DFT results

formula  case  method  remark  result
a-In-Ga-O (cation ratio In:Ga = 3:1)  In atom (bonded to 6 O; 3.91 Å from the defect) at interstitial H (charge +1; as a hydroxyl; nearest metals In at 2.7 Å, In at 2.8 Å, In at 2.8 Å, In at 3.0 Å and In at 3.0 Å)  r2SCAN  such values missed their lab check, which had only other elements; a learned potential made the glass; includes a lasting rearrangement of the glass  ¹¹⁵In quadrupole coupling C_Q (eQV_zz/h) -180 MHz; EFG asymmetry parameter η 0.85
amorphous In-Ga-Zn oxide (In:Ga:Zn = 3:1:1)  In atom (bonded to 6 O; 3.27 Å from the defect) at interstitial H (charge -1; as a hydroxyl; nearest metals In at 2.7 Å, In at 2.7 Å, In at 3.0 Å, In at 3.3 Å and In at 3.5 Å)  r2SCAN  such values missed their lab check, which had only other elements; a learned potential made the glass; it may ionize in a larger cell; metals trap two of the electrons, and in HSE06 such forms are almost never as stable as charge +1  ¹¹⁵In quadrupole coupling C_Q (eQV_zz/h) 196 MHz; EFG asymmetry parameter η 0.82
amorphous In-Ga-Zn oxide (In:Ga:Zn = 4:2:3)  In atom (bonded to 6 O; 3.83 Å from the defect) at interstitial H (charge -1; as H on metal; nearest metals In at 1.9 Å, In at 1.9 Å, Ga at 2.8 Å, Ga at 2.9 Å and In at 3.2 Å)  r2SCAN  such values missed their lab check, which had only other elements; a learned potential made the glass; usually not the lowest form at this charge  ¹¹⁵In quadrupole coupling C_Q (eQV_zz/h) -101 MHz; EFG asymmetry parameter η 0.14
amorphous In-Ga-Zn oxide (In:Ga:Zn = 2:1:1)  In atom (bonded to 6 O at 2.05 to 2.56 Å), defect-free, quenched sample 2  HSE06 on r2SCAN geometries  such values missed their lab check, which had only other elements; a learned potential made the glass  ¹¹⁵In quadrupole coupling C_Q (eQV_zz/h) 288 MHz
InGaZnO4 (amorphous, low density, 5.24 g/cm³)  In atom (with a share of the trapped electrons; neighbours O at 2.27, 2.41 and 2.46 Å; nearest metal Ga at 3.30 Å; 2.51 Å from the defect) at interstitial H (charge -1; as a hydroxyl; nearest metals Zn at 2.5 Å, In at 2.5 Å, In at 2.6 Å, Zn at 2.6 Å and In at 3.6 Å)  HSE06 on r2SCAN geometries  such values missed their lab check, which had only other elements; a learned potential made the glass; metals trap two of the electrons, and in HSE06 such forms are almost never as stable as charge +1; includes a lasting rearrangement of the glass; the sign means little, as η is near 1  ¹¹⁵In quadrupole coupling C_Q (eQV_zz/h) 213 MHz; EFG asymmetry parameter η 0.89
a-In-Ga-O (cation ratio In:Ga = 2:1)  In atom (with a share of the trapped electrons; neighbours O at 2.12, 2.18, 2.34 and 2.49 Å; nearest metal In at 2.79 Å; 3.41 Å from the defect) at interstitial H (charge -1; as a hydroxyl; nearest metals Ga at 2.4 Å, In at 2.4 Å, Ga at 2.4 Å, In at 2.7 Å and Ga at 2.7 Å)  LAK on r2SCAN geometries  such values missed their lab check, which had only other elements; a learned potential made the glass; the structure isn't a minimum in HSE06; metals trap two of the electrons, and in HSE06 such forms are almost never as stable as charge +1  ¹¹⁵In quadrupole coupling C_Q (eQV_zz/h) -472 MHz; EFG asymmetry parameter η 0.09
a-In-Ga-O (cation ratio In:Ga = 1:1)  In atom (bonded to 6 O at 2.07 to 2.27 Å), pristine, quenched model 2  r2SCAN  such values missed their lab check, which had only other elements; a learned potential made the glass  ¹¹⁵In quadrupole coupling C_Q (eQV_zz/h) -196 MHz; EFG asymmetry parameter η 0.62
amorphous indium gallium zinc oxide with an atomic ratio of In:Ga:Zn = 1:4:1  In atom (bonded to 6 O; 2.50 Å from the defect) at interstitial H (charge +1; as a hydroxyl; nearest metals In at 2.5 Å, In at 2.7 Å, Ga at 3.0 Å, In at 3.2 Å and In at 3.3 Å)  HSE06 on r2SCAN geometries  such values missed their lab check, which had only other elements; a learned potential made the glass  ¹¹⁵In quadrupole coupling C_Q (eQV_zz/h) -129 MHz
In2O3 in the amorphous state  In atom (bonded to 5 O; 3.90 Å from the defect) at an O vacancy (charge 0; the missing O was bonded to 3 In; nearest metals In at 1.9 Å, In at 2.4 Å, In at 3.1 Å, In at 3.7 Å and In at 3.8 Å)  HSE06 on r2SCAN geometries  such values missed their lab check, which had only other elements; a learned potential made the glass; the structure isn't a minimum in HSE06; it may ionize in a larger cell; includes a lasting rearrangement of the glass  ¹¹⁵In quadrupole coupling C_Q (eQV_zz/h) -243 MHz
amorphous indium gallium zinc oxide with an atomic ratio of In:Ga:Zn = 2:2:1  In atom (with a share of the trapped electrons; neighbours O at 2.06, 2.14, 2.20 and 2.28 Å; nearest metal In at 2.74 Å; 3.97 Å from the defect) at interstitial H (charge -1; as a hydroxyl; nearest metals In at 2.6 Å, Ga at 2.7 Å, In at 2.8 Å, In at 2.9 Å and In at 2.9 Å)  LAK on r2SCAN geometries  such values missed their lab check, which had only other elements; a learned potential made the glass; the structure isn't a minimum in HSE06; metals trap two of the electrons, and in HSE06 such forms are almost never as stable as charge +1; includes a lasting rearrangement of the glass; the sign means little, as η is near 1  ¹¹⁵In quadrupole coupling C_Q (eQV_zz/h) 112 MHz; EFG asymmetry parameter η 0.88
amorphous indium gallium zinc oxide with an atomic ratio of In:Ga:Zn = 3:1:2  In atom (bonded to 4 O at 2.05 to 2.15 Å), pristine, quenched model 1  HSE06 on r2SCAN geometries  such values missed their lab check, which had only other elements; a learned potential made the glass; the sign means little, as η is near 1  ¹¹⁵In quadrupole coupling C_Q (eQV_zz/h) 282 MHz
amorphous indium gallium zinc oxide with an atomic ratio of In:Ga:Zn = 10:1:1  In atom (neighbours O at 2.09, 2.11, 2.19 and 2.24 Å; H at 1.85 Å; nearest metal In at 3.25 Å; 1.85 Å from the defect) at an O vacancy holding one H (charge +1; as H on metal; the missing O was bonded to 4 In; nearest metals In at 2.2 Å, In at 2.2 Å, In at 2.5 Å, In at 3.1 Å and Zn at 3.4 Å)  LAK on r2SCAN geometries  such values missed their lab check, which had only other elements; a learned potential made the glass  ¹¹⁵In quadrupole coupling C_Q (eQV_zz/h) -174 MHz; EFG asymmetry parameter η 0.15
amorphous indium gallium zinc oxide with an atomic ratio of In:Ga:Zn = 1:1:2  In atom (neighbours O at 2.02, 2.06 and 2.06 Å; H at 1.79 Å; nearest metal Ga at 3.16 Å; 1.79 Å from the defect) at an O vacancy holding two H (charge 0; as two H on metals; the missing O was bonded to 1 In, 1 Ga and 2 Zn; nearest metals In at 1.9 Å, Zn at 2.4 Å, Zn at 2.4 Å, Ga at 2.7 Å and Zn at 3.4 Å)  HSE06 on r2SCAN geometries  such values missed their lab check, which had only other elements; a learned potential made the glass; includes a lasting rearrangement of the glass  ¹¹⁵In quadrupole coupling C_Q (eQV_zz/h) -202 MHz; EFG asymmetry parameter η 0.78
amorphous indium gallium zinc oxide with an atomic ratio of In:Ga:Zn = 4:1:1  In atom (bonded to 5 O; 3.48 Å from the defect) at an O vacancy (charge +2; the missing O was bonded to 3 In and 1 Ga; nearest metals Ga at 2.1 Å, In at 2.5 Å, In at 2.5 Å, In at 2.6 Å and Zn at 2.8 Å)  r2SCAN  such values missed their lab check, which had only other elements; a learned potential made the glass; the sign means little, as η is near 1  ¹¹⁵In quadrupole coupling C_Q (eQV_zz/h) -194 MHz; EFG asymmetry parameter η 0.99
a-In-Zn-O (cation ratio In:Zn = 5:1)  In atom (bonded to 6 O at 2.09 to 2.30 Å), pristine, quenched model 1  r2SCAN  such values missed their lab check, which had only other elements; a learned potential made the glass  ¹¹⁵In quadrupole coupling C_Q (eQV_zz/h) -186 MHz; EFG asymmetry parameter η 0.07
amorphous indium gallium zinc oxide with an atomic ratio of In:Ga:Zn = 1:3:2  In atom (bonded to 6 O at 2.09 to 2.43 Å), pristine, quenched model 2  r2SCAN with semicore states  such values missed their lab check, which had only other elements; a learned potential made the glass  ¹¹⁵In quadrupole coupling C_Q (eQV_zz/h) -212 MHz
amorphous indium gallium zinc oxide with an atomic ratio of In:Ga:Zn = 5:1:3  In atom (bonded to 5 O and 1 H; to 5 O without the defect; 2.42 Å from the defect) at interstitial H (charge -1; as H on metal; nearest metals In at 1.8 Å, In at 2.3 Å, In at 2.4 Å, Zn at 2.7 Å and In at 3.4 Å)  r2SCAN  such values missed their lab check, which had only other elements; a learned potential made the glass; usually not the lowest form at this charge; includes a lasting rearrangement of the glass  ¹¹⁵In quadrupole coupling C_Q (eQV_zz/h) 360 MHz; EFG asymmetry parameter η 0.41
a-In-Zn-O (cation ratio In:Zn = 1:1)  In atom (bonded to 5 O; 3.98 Å from the defect) at interstitial H (charge -1; as H on metal; nearest metals In at 1.8 Å, Zn at 2.3 Å, Zn at 2.7 Å, Zn at 2.9 Å and Zn at 3.0 Å)  r2SCAN  such values missed their lab check, which had only other elements; a learned potential made the glass; usually not the lowest form at this charge; includes a lasting rearrangement of the glass  ¹¹⁵In quadrupole coupling C_Q (eQV_zz/h) 202 MHz; EFG asymmetry parameter η 0.75
amorphous indium gallium zinc oxide with an atomic ratio of In:Ga:Zn = 1:2:1  In atom (bonded to 6 O; 3.48 Å from the defect) at interstitial H (charge -1; as H on metal; nearest metals In at 1.8 Å, Ga at 2.2 Å, Ga at 2.7 Å, Zn at 3.1 Å and In at 3.1 Å)  r2SCAN  such values missed their lab check, which had only other elements; a learned potential made the glass; usually not the lowest form at this charge  ¹¹⁵In quadrupole coupling C_Q (eQV_zz/h) 99 MHz; EFG asymmetry parameter η 0.10
amorphous indium gallium zinc oxide with an atomic ratio of In:Ga:Zn = 5:1:6  In atom (bonded to 6 O at 2.07 to 2.30 Å), pristine, quenched model 1  r2SCAN with semicore states  such values missed their lab check, which had only other elements; a learned potential made the glass  ¹¹⁵In quadrupole coupling C_Q (eQV_zz/h) 208 MHz
amorphous In-Ga-Zn oxide (In:Ga:Zn = 1:1:4)  In atom (bonded to 6 O; 3.53 Å from the defect) at an O vacancy holding two H (charge +2; as one H on metal and a hydroxyl; the missing O was bonded to 1 In and 3 Zn; nearest metals Zn at 1.9 Å, Zn at 2.0 Å, Zn at 2.4 Å, In at 2.6 Å and Ga at 3.1 Å)  HSE06 on r2SCAN geometries  such values missed their lab check, which had only other elements; a learned potential made the glass  ¹¹⁵In quadrupole coupling C_Q (eQV_zz/h) 114 MHz
amorphous In-Zn oxide (In:Zn = 2:1)  In atom (with a share of the trapped electrons; neighbours O at 2.10, 2.17, 2.20, 2.22 and 2.28 Å; nearest metal In at 2.94 Å; 3.91 Å from the defect) at interstitial H (charge -1; as a hydroxyl; nearest metals In at 2.6 Å, Zn at 2.7 Å, In at 2.7 Å, In at 2.7 Å and Zn at 2.8 Å)  LAK on r2SCAN geometries  such values missed their lab check, which had only other elements; a learned potential made the glass; it may ionize in a larger cell; metals trap two of the electrons, and in HSE06 such forms are almost never as stable as charge +1; the sign means little, as η is near 1  ¹¹⁵In quadrupole coupling C_Q (eQV_zz/h) -150 MHz; EFG asymmetry parameter η 0.94
amorphous In-Ga-Zn oxide (In:Ga:Zn = 2:1:2)  In atom (bonded to 5 O; 3.38 Å from the defect) at interstitial H (charge -1; as H on metal; nearest metals In at 1.8 Å, Zn at 1.8 Å, In at 3.0 Å, Zn at 3.1 Å and Zn at 3.2 Å)  r2SCAN  such values missed their lab check, which had only other elements; a learned potential made the glass; usually not the lowest form at this charge  ¹¹⁵In quadrupole coupling C_Q (eQV_zz/h) -175 MHz; EFG asymmetry parameter η 0.77